Q: What does r2SCAN+rVV10 give for an N atom (in C6H18AlN3; bonded to 2 C and Al, and to Si of the surface) of reacted Al(NMe2)3 (turned into C6H18AlClN3 (with Cl from the slab, on Si)) on Si(100)-(2×1):Cl with Cl–Si–Si–Cl dimers (surface coverage 0.85 nm⁻²) (remark: other products may be lower)?
A: The bond length N-C is 1.49 Å, the bond length N-Al is 2.07 Å, the bond length N-Si (to the surface) is 1.85 Å and the height above the adsorbate-free surface's top heavy atom is -0.2 Å.

Q: What does r2SCAN+rVV10 give for an N atom (in C6H18N3Ti; bonded to 2 C and Ti, and to Ni of the surface) of the adsorbed product of the step Ti(NMe2)4 → Ti(NMe2)3* + NMe2* on bare (111)-oriented nickel surface (surface coverage 1.20 nm⁻²) (remark: the product may have lower forms)?
A: The bond length N-C is 1.46 Å, the bond length N-Ti is 2.03 Å, the bond length N-Ni (to the surface) is 2.05 Å and the height above the adsorbate-free surface's top heavy atom is 2.3 Å.

Q: What does r2SCAN+rVV10 give for an N atom (bonded to 2 C and Hf, and to Hf of the surface; one of 2 alike) of intact adsorbed HfCp(NMe2)3 on amorphous HfO2 bearing 6.7 fluorine atoms per square nanometer (surface coverage 0.84 nm⁻²) (remark: one small patch, and a learned potential made the glass; the surface is metastable, as it has a lower form)?
A: The bond length N-C is 1.47 Å, the bond length N-Hf is 2.14 Å, the bond length N-Hf (to the surface) is 2.51 Å and the height above the adsorbate-free surface's top heavy atom is -1.2 Å.

Task: estimate the r2SCAN+rVV10 result for an N atom (in a molecule with no bond to the surface; bonded to C and W; one of 2 alike) of intact adsorbed W(NtBu)2(NMe2)2 on β-Si3N4(0001) slab terminated by 6.0 NH2 and 6.0 NH per square nanometer of surface (surface coverage 0.67 nm⁻²).
Answer: bond length N-C 1.44 Å, bond length N-W 1.77 Å and height above the adsorbate-free surface's top heavy atom 3.9 Å

Q: What does r2SCAN+rVV10 give for an N atom (bonded to 2 C and Hf) of adsorbed HfCp(NMe2)3 (with a ligand detached from its metal) on pristine AlN(10-10) (surface coverage 0.59 nm⁻²) (remark: partly dissociated, with a bond stretched by over 18%; at best metastable, as a reacted form is lower)?
A: The bond length N-C is 1.45 Å, the bond length N-Hf is 2.05 Å and the height above the adsorbate-free surface's top heavy atom is 3.8 Å.